[r2SCAN+rVV10] Sc2S3 (P-3m1), at 600 K: median group speed of heat-carrying modes in the direction of best heat conduction = 2.7 km/s, median relaxation time of heat-carrying phonons along the highest-κ direction = 3.7 ps
[r2SCAN+rVV10] In3Se4 (R-3m, no. 166), at 300 K: median group speed of heat-carrying modes in the direction of best heat conduction = 1.1 km/s, median relaxation time of heat-carrying phonons along the highest-κ direction = 2.3 ps
[r2SCAN+rVV10] YInSe3 (R3m), at 300 K: median speed of the phonons responsible for heat conduction along the hardest heat-flow direction = 1.2 km/s, median phonon lifetime (heat-carrying modes, minimum-κ direction) = 46 ps
[r2SCAN+rVV10] V2Se9 (C2/c, no. 15), at 300 K: median group speed of heat-carrying modes in the direction of best heat conduction = 1.6 km/s, median relaxation time of heat-carrying phonons along the highest-κ direction = 9.7 ps
[r2SCAN+rVV10] monoclinic GaTe (C2/m), at 300 K: median group speed of heat-carrying modes in the direction of best heat conduction = 1.4 km/s, median relaxation time of heat-carrying phonons along the highest-κ direction = 32 ps
[r2SCAN+rVV10] CsHoZnSe3 (Cmcm, no. 63), at 600 K: median speed of the phonons responsible for heat conduction along the hardest heat-flow direction = 1.1 km/s, median phonon lifetime (heat-carrying modes, minimum-κ direction) = 7.7 ps
[r²SCAN] LaMgCuP2 (P3m1), at 300 K: median group speed of heat-carrying modes in the direction of best heat conduction = 1.8 km/s, median relaxation time of heat-carrying phonons along the highest-κ direction = 4.3 ps
[r2SCAN+rVV10] ordered SnSe1.5S0.5 (Pm, no. 6), at 600 K: median group speed of heat-carrying modes in the direction of best heat conduction = 2.2 km/s, median relaxation time of heat-carrying phonons along the highest-κ direction = 5.3 ps
[r²SCAN] Ca5Ge2P6 (Pbam, no. 55), at 600 K: median group speed of heat-carrying modes in the direction of best heat conduction = 2.0 km/s, median relaxation time of heat-carrying phonons along the highest-κ direction = 2.4 ps
[r2SCAN+rVV10] W3MoTe6Se2 (P-6m2), at 300 K: median speed of the phonons responsible for heat conduction along the hardest heat-flow direction = 1.2 km/s, median phonon lifetime (heat-carrying modes, minimum-κ direction) = 160 ps
[r2SCAN+rVV10] Cu2MoS4 (copper(I) tetrathiomolybdate) (P-42m, no. 111), at 600 K: median speed of the phonons responsible for heat conduction along the hardest heat-flow direction = 1.3 km/s, median phonon lifetime (heat-carrying modes, minimum-κ direction) = 17 ps
[r²SCAN] BaSbO2Cl (Cmcm), at 300 K: median group speed of heat-carrying modes in the direction of best heat conduction = 2.3 km/s, median relaxation time of heat-carrying phonons along the highest-κ direction = 8.7 ps
[r²SCAN] gamma-copper(II) molybdate (P-1, no. 2), at 300 K: median group speed of heat-carrying modes in the direction of best heat conduction = 2.2 km/s, median relaxation time of heat-carrying phonons along the highest-κ direction = 9.9 ps
[r²SCAN] Ba3P3N7 (P2/c, no. 13), at 300 K: median group speed of heat-carrying modes in the direction of best heat conduction = 2.4 km/s, median relaxation time of heat-carrying phonons along the highest-κ direction = 28 ps
[r²SCAN] Cu2HfTeSeS (C2/m, no. 12), at 300 K: median group speed of heat-carrying modes in the direction of best heat conduction = 1.5 km/s, median relaxation time of heat-carrying phonons along the highest-κ direction = 21 ps
[r2SCAN+rVV10] La4N2Te2Se (C2/m), at 600 K: median speed of the phonons responsible for heat conduction along the hardest heat-flow direction = 1.4 km/s, median phonon lifetime (heat-carrying modes, minimum-κ direction) = 5.9 ps